DFT results

K2CuVS4 in Fddd, (100) surface, 5.3 Å film
functional: r2SCAN meta-GGA
ionization energy: 3.93 eV

(100)-oriented Be1 Cd1 Se2 surface in Pmn2_1, t_film = 7.8 Å
functional: DFT (PBEsol)
ionization energy: 5.97 eV

scrutinyite (plumbic oxide), (010)-oriented surface, t_film = 8.9 Å
functional: DFT-LDA
ionization energy: 7.33 eV

(100)-oriented Hg1 Se1 Te1 Zn1 surface in Pmn2_1, t_film = 6.4 Å
functional: DFT (PBEsol)
ionization energy: 5.26 eV

(11-20)-oriented Br6 Ge1 Sb1 Tl1 surface in P312, t_film = 3.6 Å
functional: DFT (PBEsol)
ionization energy: 6.32 eV

CaSn2Te3 in P-3m1, (11-20) surface, 6.7 Å film
functional: HSE06 hybrid DFT
ionization energy: 4.47 eV

(001)-oriented S4 Sn1 Ti1 surface in P2_1/c, t_film = 9.1 Å
functional: DFT (PBEsol)
ionization energy: 5.25 eV

Ga4TeSeS2 in Pm, sheet, 2 layers
functional: r2SCAN+D3(BJ)
remark: doubtful
ionization energy: 5.33 eV